Calculated properties

We ran PBEsol on Ta diffusion along the Σ13 (31-40)[0001] symmetric tilt grain boundary in hcp Ru (remark: the same calculation in r2SCAN missed its lab check) and found that its diffusion activation energy along [0001], including any defect formation is 3.50 eV and its diffusion activation energy along [5-720], including any defect formation is 3.82 eV.
When Pd diffusion along the Σ11 (113)[1-10] symmetric tilt grain boundary in fcc Rh is calculated with PBEsol (remark: the same calculation in r2SCAN missed its lab check), the diffusion activation energy along [1-10], including any defect formation is 2.66 eV, the diffusion activation energy along [33-2], including any defect formation is 3.64 eV, the minimum activation energy over directions, referenced to bulk diffusion is -1.28 eV and the minimum Q_gb plus segregation energy, relative to lattice diffusion is -1.44 eV.
We ran RPBE on Cl diffusion along a Σ9 symmetric tilt grain boundary in bcc Mo with (114) boundary plane and [1-10] tilt axis (remark: the same calculation in r2SCAN missed its lab check) and found that its diffusion activation energy along [1-10], including any defect formation is 1.23 eV, its diffusion activation energy along [22-1], including any defect formation is 2.81 eV, its minimum activation energy over directions, referenced to bulk diffusion is -1.77 eV and its minimum Q_gb plus segregation energy, relative to lattice diffusion is -3.99 eV.
When Ru diffusion along the Σ11 (113)[1-10] symmetric tilt grain boundary in fcc Cu is calculated with RPBE (remark: the same calculation in r2SCAN missed its lab check), the diffusion activation energy along [1-10], including any defect formation is 1.49 eV, the diffusion activation energy along [33-2], including any defect formation is 1.90 eV, the minimum activation energy over directions, referenced to bulk diffusion is -0.71 eV and the minimum Q_gb plus segregation energy, relative to lattice diffusion is -0.68 eV.